Simulation summary

HSE06-D3(BJ)//r2SCAN+rVV10 with a ωB97M-V cluster correction predicts that the reaction O-H* + WCl5 → O-WCl4* + HCl (first ligand exchange) on α-cristobalite SiO2(101) with 4.9 single silanols per nm² (1.63 nm² cell) (remark: r2SCAN+rVV10 missed its lab check on barriers; a higher saddle may lie on the way; no saddle was found) has an activation energy relative to the initial point of the path of 0.50 eV and a ΔE‡_overall, largest rise from any state to a subsequent one, desorption step included of 0.50 eV.